HSE06 predicts that Al<sub>4</sub>GeO<sub>8</sub> (C2/m) has a theoretical smallest direct band-gap energy E<sub>g</sub>,dir of 6.01 eV.

PBEsol gives ecandrewsite (zinc metatitanate) (temperature: 300) a κ<sub>L</sub> along the c axis at 300 K from the phonon BTE with PBEsol of 4.86 W/m-K.